First-principles data

Calculations on a free-standing 1.07 nm diameter [110] nanowire of purple plague (space group Fm-3m) (Al14Au7 per period, 21 atoms in total) with RPBE on rescaled r2SCAN geometries (remark: not checked against measurements; partly reconstructed from the ideal cut) yield a formation energy per atom relative to the parent bulk crystal at 0 K of 0.482 eV/atom and an excess energy normalized by the nominal surface area at 0 K of 1.11 J/m2.